Simulation summary

r²SCAN+rVV10 gives the (31-1) face of palladium telluride (Pd5Te2) (C2/m, monoclinic) a surface energy of 0.96 J m-2. r²SCAN gives the (130) face of hafnium gallium nitride (Hf4GaN2) (Cmcm, orthorhombic) a WF of 3.75 eV. r²SCAN predicts that BCa3O3Sb (P6_3/mmc, hexagonal) has a high-frequency dielectric constant ε_∞ (r2SCAN) of 4.99. r²SCAN gives HoRu2Si2 (I4/mmm) (remark: 4f moments left out) a magnetization M of 0.00 Bohr magnetons per atom. r²SCAN gives lithium gadolinium oxide (LiGdO2) (Pnma, orthorhombic) a largest local moment of 6.83 μ_B, a net magnetization of 0.00 T and a ferromagnetic stabilization energy relative to the lowest competing magnetic order of -3 meV per magnetic atom. r²SCAN, from the Fermi surface gives YAu3 intermetallic (Pmmn, orthorhombic) a ⟨ω_p⟩ of 4.71 eV. r²SCAN predicts that the (211) face of chromium boride (Cr5B3) (I4/mcm, tetragonal) (spin polarization neglected) has a surface energy of 3.84 J m-2. rev-vdW-DF2 predicts that copper zirconium telluride (Cu2ZrTe3) (C2/m, monoclinic) has an atomic volume of 24.9 A^3/atom. linear response in r²SCAN predicts that Er2CuGa intermetallic (P4/mmm, tetragonal) has an electron-phonon coupling constant λ of 0.48. r²SCAN predicts that niobium silicide (Nb2Si) (I4/mcm, tetragonal) has a rigidity modulus of 107 GPa and an elastic modulus (E) of 273 GPa. Boltzmann equation in r²SCAN predicts that scheelite GeO4Zr (temperature: 600) has a mean phonon thermal conductivity at 600 K calculated with the r2SCAN functional of 6.72 W m-1 K-1, a smallest principal value of the lattice thermal conductivity tensor at 600 K from the Boltzmann transport equation with r²SCAN of 5.03 W m-1 K-1, a lattice thermal conductivity anisotropy ratio κ_max/κ_min at 600 K (BTE, r2SCAN) of 1.50, a mean relative phonon linewidth at 600 K (BTE, r2SCAN) of 2.46 % and a r2SCAN BTE coherent share of κ_lat at 600 K of 9.65 %. r²SCAN predicts that the (001) face of AgCuHgSe4Si (I-4, tetragonal) has a surface energy of 0.26 J m-2. r²SCAN+rVV10 predicts that Ge2O7Sr3 (P2_1/c, monoclinic) has an atomic volume of 16.1 A^3/atom. r²SCAN+D4 predicts that Zn3MoN4 (Pmn21) has a formation energy per atom of -0.41 eV per atom. r²SCAN gives the (01-12) face of ordered ScSe0.8S0.2 (R-3m, rhombohedral) a surface energy of 0.76 J m-2. HSE predicts that terbium sulfide (TbS2) (P2_1/c, monoclinic) (remark: 4f levels left out) has a computed E_gap of 0.99 eV.